DFT results

With LDA, we obtain for the C$_2$Pa(001) surface (I4/mmm, #139) (film thickness 6.1 Å) a density of states within about 0.2 eV of the Fermi level of 1.415 states/eV per atom.

Calculations on PdPtSi$_2$ (Pmn2$_1$, #31) with PBEsol yield a density of states within about 0.4 eV of the Fermi level of 0.263 states/eV per atom.

Calculations on the (11-20) surface of WMoN (R3m) (5.7 Å film) with PBEsol yield a surface energy of 3.01 J/m².

With r2SCAN+rVV10, we obtain for an ultrathin sheet of IPPbSr (R3m, #160) (2L) (remark: doubtful) a work function of 6.23 eV.

Calculations on CMoNTa (R3m, #160) with PBEsol yield a density of states within about 0.4 eV of the Fermi level of 0.371 states/eV per atom.

With r²SCAN, we obtain for Gd$_3$LaO$_6$ (Pm, #6) a largest spin moment on one atom of 6.848 μB.

Calculations on an ultrathin sheet of 4Hb-Se$_2$Ta (3L) with LDA (remark: doubtful) yield a cleavage energy of 0.47 J/m².

With PBEsol, we obtain for substitutional W on the Ta site (WTa) (site 2 of 2) in LiNaO$_6$Ta$_2$ (R3, #146) (1/8 substitution) (remark: doubtful) a net spin moment of the cell of 0.333 μB and a largest spin moment on one atom of 0.088 μB.

With HSE06, we obtain for Bi substituting for Te in a sheet of Hf3S5Te (1 in 4) an ionization potential of 5.47 eV.

Calculations on CdMgO$_3$Zn (P3m1, #156) with HSE06@PBE yield a theoretical smallest direct gap of 1.966 eV.

With PBE, we obtain for Ir$_3$Se$_5$Te (Cm, #8) a density of states within about 0.4 eV of the Fermi level of 0.243 states/eV per atom and an energy of mixing from IrTe2 and IrSe2 in the C2/m structure of 0.272 meV/atom.

Calculations on BiK$_2$Pb$_3$ (R$\bar{3}$m, #166) with r²SCAN (remark: doubtful: the k-mesh, or the interpolation on it, may be too coarse) yield a formation energy of -0.33 eV per atom.

Calculations on the Hf$_2$N$_3$Ti(10$\bar{1}$0) surface (P$\bar{3}$m1, #164) (film thickness 5.4 Å) with PBEsol yield a theoretical band gap of 0.00 eV.

Experiment gives undoped AlPO4 (phase not stated) an optical gap of 8.1 eV. Calculations on a neutral P vacancy in AlPO4 (I-4) (under -1% of biaxial strain in the (001) plane, 48-atom cell) with HSE06@PBE (remark: doubtful) yield a theoretical widest gap near the Fermi level of 3.028 eV.

With rSCAN, we obtain for AlBNP (Pmm2, #25) a density of states within about 0.4 eV of the Fermi level of 0.157 states/eV per atom.

Calculations on the C$_6$Ti$_5$V(010) surface (C2/m, #12) (film thickness 13.6 Å) with PBE (remark: doubtful: it includes the strain energy of another functional's geometry) yield a surface energy of 3.63 J/m².